formula & space group & case & theory & density of states within about 0.4 eV of the Fermi level [states/eV per atom] \\
\hline
Sn$_{5}$Ge$_{7}$ & #115 & - & TM & 0.096 \\
AuAg$_{2}$GeSe$_{4}$ & #82 & substitutional Cd on the Ag site (CdAg) (site 2 of 2), 1 in 8 & r2SCAN & 0.455 \\
La$_{4}$Pt$_{3}$Au & #25 & neutral La vacancy (VLa) (next to 7 Pt), 32-atom cell & HSE06 & 0.628 \\
La6BiSe5 & C2/m & Te substituting for Se (site 1 of 3), 1 in 15 & HSE03 & 0.482 \\
D022 titanium trialuminide & - & substitutional vanadium on the Al site (site 2 of 2), 1 in 27 & HSEsol & 0.370 \\
AgIn$_{6}$Bi & #123 & - & r2SCAN & 0.401 \\
Sc2CS & P63/mmc & - & HSE06 & 0.016 \\
Zr$_{2}$Ti$_{4}$NbN$_{7}$ & #166 & substitutional O on the N site (ON) (site 2 of 4), 14.3% O & HISS & 0.312 \\
Ti4AgIn3 & Fmmm & Cd substituting for In (next to 4 Ag and 8 Ti), 1 in 12 & PBEsol & 1.030 \\
Ti3Ir2Sn3 & P-62m & Sc substituting for Ti, 1 in 9 & PBEsol & 0.705 \\
HfWSi & #62 & substitutional In on the Si site (InSi), 1 in 8 & r2SCAN & 0.338 \\
CaYRhPd & #216 & neutral Pd vacancy (VPd), 32-atom cell & LDA & 0.470 \\